Calculated properties

According to GGA-PBE, monoclinic CoNi3Si4 in Pm (+1.5% shear strain between [100] and [010]) has a mean nearest-neighbour distance of 2.279 Å, a minimum first-shell distance around Co of 2.265 Å and a longest Co–X distance (X = first-shell neighbor) of 2.369 Å.

At the GGA-PBE level, tetragonal BaSrTi2O6 in P4/mmm (+2.4% biaxial strain in the (100) plane, other dimensions held) shows a mean nearest-neighbour distance of 2.179 Å, a minimum first-shell distance around Ti of 1.990 Å and a longest Ti–X distance (X = first-shell neighbor) of 2.092 Å.

At the GGA-PBEsol level, orthorhombic Mg3SeTe2 in Imm2 (+3% uniaxial strain along [100], other dimensions held) shows a mean nearest-neighbour distance of 2.673 Å, a minimum first-shell distance around Mg of 2.594 Å and a longest Mg–X distance (X = first-shell neighbor) of 2.810 Å.

At the GGA-PBEsol level, rhombohedral LaOF in R-3m (on the lattice of GdOF) shows a mean nearest-neighbour distance of 2.341 Å and an avg. NN distance at the La site (8 neighbors) of 2.371 Å.

At the GGA-PBEsol level, monoclinic InGa3O6 in Pc (on the lattice of Al3InO6) shows a mean nearest-neighbour distance of 1.915 Å and an avg. NN distance at the Ga site (6 neighbors) of 1.957 Å.

At the r²SCAN level, monoclinic Zr3Ti2N5 in C2/m (+6.75% shear strain between [001] and [010]) shows a mean nearest-neighbour distance of 2.141 Å, a minimum first-shell distance around N of 2.094 Å and a longest N–X distance (X = first-shell neighbor) of 2.363 Å.

According to GGA-PBE, monoclinic Pd2GeSi in P21/m (+2.25% uniaxial strain along [010], other dimensions held) has a mean nearest-neighbour distance of 2.485 Å, a minimum first-shell distance around Pd of 2.448 Å and a longest Pd–X distance (X = first-shell neighbor) of 3.155 Å.

At the GGA-PBEsol level, C3Si in P3m1 (+1.2% shear strain between [0001] and [1-100]) shows a mean nearest-neighbour distance of 1.643 Å, a minimum first-shell distance around Si of 1.782 Å and a longest Si–X distance (X = first-shell neighbor) of 1.903 Å.

At the GGA-PBEsol level, monoclinic FeMoSi2 in P21 (+4.5% shear strain between [010] and [100]) shows a mean nearest-neighbour distance of 2.330 Å, a minimum first-shell distance around Fe of 2.243 Å and a longest Fe–X distance (X = first-shell neighbor) of 2.944 Å.

At the GGA-PBE level, orthorhombic HfZr2TiN4 in Pmm2 (+1.5% uniaxial strain along [100], other dimensions held) shows a mean nearest-neighbour distance of 2.234 Å, a minimum first-shell distance around Ti of 2.206 Å and a longest Ti–X distance (X = first-shell neighbor) of 2.258 Å.

At the GGA-PBE level, orthorhombic La2Co3 in Cmce (+2% biaxial strain in the (001) plane, other dimensions held) shows a mean nearest-neighbour distance of 2.657 Å, a minimum first-shell distance around Co of 2.432 Å and a longest Co–X distance (X = first-shell neighbor) of 2.467 Å.

At the r2SCAN+D3(BJ) level, W4S3Se5 in P3m1 (+2% biaxial strain in the (0001) plane, other dimensions held) shows a mean nearest-neighbour distance of 2.494 Å, a minimum first-shell distance around S of 2.432 Å and a longest S–X distance (X = first-shell neighbor) of 2.441 Å.